First-principles data

crystal	symmetry	case	theory	remark	result
Cu vacancy on Al-terminated θ-CuAl2(211)	-	ideal cut, lowest-energy termination	r2SCAN meta-GGA	not checked against measurements; its lowest form is Al vacancy plus Al on Cu's site; a lower path may exist; this ideal face wouldn't be stable in equilibrium	Vineyard prefactor for hopping along [-111] 33 THz; abs(ν‡), imaginary mode at the transition state, along [-111] 2.1 THz
GaAs(110), with one OH on each top Ga and one H on each top As	-	etch step *Ga + *OH + HF(g) + H2O(g) → *Ga-F + H2O(g) + H2O(g) (HF turning OH into H2O, with H2O as the proton's relay), 1.35 nm² cell	rev-vdW-DF2//r2SCAN+rVV10	not checked against measurements; the surface is metastable, as it has a lower form	activation energy Ea, referenced to the adsorbed state 0.19 eV; ETS relative to the separated reactants -1.12 eV; reverse barrier from the adsorbed products 0.39 eV
amorphous oxide of In and Ga in the atomic ratio 3:1	-	In atom (bonded to 6 O; 3.98 Å from the defect) at an O vacancy (charge 0; the missing O was bonded to 3 In and 1 Ga; nearest metals In at 1.9 Å, In at 2.2 Å, In at 2.5 Å, Ga at 3.1 Å and Ga at 3.5 Å)	HSE06 on r2SCAN geometries	such values missed their lab check, which had only other elements; a learned potential made the glass; it may ionize in a larger cell; includes a lasting rearrangement of the glass; the sign means little, as η is near 1	¹¹⁵In quadrupolar coupling constant C_Q -184 MHz
rutile stannic oxide	P42/mnm, tetragonal	O vacancy, neutral, 1e20 defects/cm³, averaged over directions	r2SCAN + T-matrix and Boltzmann transport	this method missed its lab check; a lower structure may have been missed; this charge state may not be the stable one	reduction in lattice thermal conductivity at 300 K 40 %; defect contribution to the thermal resistivity at 300 K 14 m K/kW
gaseous FeF(CO)	-	name: carbonylfluoroiron	binary-encounter-Bethe (BEB) theory on Hartree-Fock orbitals with an ωB97M-V threshold	not checked against measurements; its ionization threshold is unsure; Hartree-Fock's electronic state may differ from DFT's	⟨σ_ion v⟩ for Maxwellian electrons at kT_e = 2 eV 1.2e-16 m³/s; ⟨σ_ion v⟩ for Maxwellian electrons at kT_e = 3 eV 8.4e-16 m³/s; ⟨σ_ion v⟩ for Maxwellian electrons at kT_e = 5 eV 5.6e-15 m³/s; ⟨σ_ion v⟩ for Maxwellian electrons at kT_e = 10 eV 3.3e-14 m³/s
polar orthorhombic (Pca21) Hf0.5Zr0.5O2 with V on 12.5% of the cation sites and compensating vacancies on 3.12% of the cation sites	-	stress-free, one quasi-random Zr14Hf13V4O64 cell, lowest unconstrained path found for polarization reversal in 32 formula units	HSE06 on r2SCAN+rVV10 geometries	not checked against measurements	ferroelectric switching barrier 35.2 meV per formula unit
amorphous In-Ga-Zn oxide (In:Ga:Zn = 2:1:1)	-	O atom (bonded to 2 In, 1 Ga and 1 Zn; 3.34 Å from the defect) at an O vacancy holding one H (charge +1; as H on metal; the missing O was bonded to 2 Ga and 1 Zn; nearest metals Ga at 1.9 Å, Zn at 1.9 Å, Ga at 2.4 Å, Ga at 2.4 Å and Ga at 3.4 Å)	HSE06 on r2SCAN geometries	such values missed their lab check; a learned potential made the glass	nuclear quadrupole coupling constant C_Q of ¹⁷O 2.64 MHz
InP (F-43m) with Cd on 6.25% of the In sites (1.2×10²¹ cm⁻³)	-	periodic array of neutral dopants, at the undoped r2SCAN+rVV10 lattice, no spin-orbit coupling	HSE06 on r2SCAN geometries	this method missed its lab check	calculated bandgap shift of the undoped host with the same number of holes and a uniform compensating background -0.009 eV; blue shift of the absorption edge of the undoped host at the same hole concentration in jellium 0.531 eV; optical mass m_opt with the acceptors replaced by host atoms and jellium at the same hole count 0.523 m0; unscreened plasma frequency ħω_p (undoped host, same hole density, compensating jellium) 1.80 eV
indium gallium zinc oxide	P2/m, monoclinic	V_Ga–Si_Ga center, Ga and Zn ordered in rows, charge -2, atom: O with 1 Ga at 1.80 Å and 2 Zn at 1.89 to 2.00 Å, 2.2 Å from the defect	HSE06 ΔSCF on r2SCAN geometries	such values missed their lab check	oxygen 1s core-electron binding energy minus its value at the same site in the defect-free lattice -1.93 eV; O 1s core-level binding energy shift relative to the average over O sites in the perfect crystal -1.66 eV
single H atom inserted into amorphous Ta2N	-	mean over cells, most stable site half filled in equilibrium with ideal H2 gas	PBEsol on rescaled r2SCAN geometries	not checked against measurements; a learned potential made the glass	base-10 logarithm of the gas pressure in bar at 25 °C -15.9; base-10 logarithm of the gas pressure in bar at 100 °C -11.3; base-10 logarithm of the gas pressure in bar at 400 °C -3.1
amorphous SiO2 with 4.1 OH per nm²	-	reaction O-[C5H13O2Si]* + HfI4 → O-HfI3* + [C5H13O2Si]I at a full inhibitor layer of trimethoxy(propyl)silane (bound by Si(nPr)(OMe)3 + H* → SiC5H13O2* + CH4O; 2.8 per nm²), less one molecule per cell,, 1.45 nm² cell, gas at 10 Pa	transition-state theory on rev-vdW-DF2//r2SCAN+rVV10	not checked against measurements; one patch of a glass that a learned potential made; the slab has a lower form; with estimated vibrations	log10[k(250 °C)/s⁻¹] for the adsorbed precursor state reacting -7.3
amorphous phase of In-Ga-Zn-O with 4:2:3 cation stoichiometry	-	O atom (bonded to 2 In and 2 Ga; to 1 In and 2 Ga without the defect; 3.98 Å from the defect) at interstitial H (charge -1; as a hydroxyl; nearest metals In at 2.4 Å, In at 2.5 Å, Ga at 2.9 Å, Ga at 2.9 Å and In at 3.1 Å)	r2SCAN meta-GGA	such values missed their lab check; a learned potential made the glass; it may ionize in a larger cell; metals trap two of the electrons, and in HSE06 such forms are almost never as stable as charge +1; includes a lasting rearrangement of the glass	nuclear quadrupole coupling constant C_Q of ¹⁷O 2.60 MHz; asymmetry parameter of the nuclear quadrupole interaction 0.47
amorphous phase of In-Ga-Zn-O with 1:4:1 cation stoichiometry	-	O atom (bonded to 2 Ga and 1 Zn; 3.05 Å from the defect) at interstitial H (charge -1; as a hydroxyl; nearest metals Ga at 2.4 Å, Ga at 2.5 Å, Ga at 2.9 Å, In at 3.1 Å and Ga at 3.3 Å)	r2SCAN meta-GGA	not checked against measurements; a learned potential made the glass; metals trap two of the electrons, and in HSE06 such forms are almost never as stable as charge +1; without the cell's charged background, about 0.2 eV higher per unit of positive charge; with the core hole its sign may differ	initial-state O 1s core-level shift (CLS) from the mean O binding energy in the defect-free film -0.21 eV; initial-state O 1s core-level binding energy shift relative to the same atom in the defect-free structure -0.22 eV
SF6(ads) on Si0.5Ge0.5(100)-(2×1)-H, with two H per dimer, one on each atom	-	coverage 0.82 per nm², reacted: split into SF4 (unbound) and 2 × F (on Si), 2 S-F bonds opened	r2SCAN+rVV10	not checked against measurements; one random arrangement of the alloy; other products may be lower	reaction energy for chemisorption from the gas, with reaction at the surface (negative = exothermic) -3.61 eV
pseudomorphic Co on Rh(111)	-	1 monolayer	r2SCAN+rVV10	the slab's magnetism may be an artefact	work function Φ 4.69 eV; nearest-neighbor distance from the first layer to substrate Rh 2.51 Å; average Bader charge of the first-layer atoms 0.16 e; magnitude of the Hirshfeld spin population N↑ − N↓ per atom in the top layer 2.12 μ_B; first moment of the top layer's d-projected DOS relative to EF -1.81 eV
gas-phase dissociative electron attachment e⁻ + SiH2(NMe2) → SiH2⁻ + NMe2	-	-	B2GP-PLYP-D3(BJ)//ωB97X-D3(BJ)	not checked against measurements	thermochemical threshold Eth(0 K) 2.03 eV